Ta3Ru4Cu in Pmmm (+1% [001] uniaxial strain) was studied in DFT-PBEsol, where its density of states within about 0.2 eV of the Fermi level equals 0.359 states/eV per atom, its energy relative to the unstrained cell equals 0.964 meV/atom and its uniaxial stress, positive in tension equals 2.257 GPa.